DFT results

[DFT-r2SCAN] Mn₄Fe₃S₇ (Pmmn, No. 59): bulk modulus B = 20 GPa
[DFT-r2SCAN] Sc₂MoFe₃ (P6₃/mmc, No. 194): bulk modulus B = 117 GPa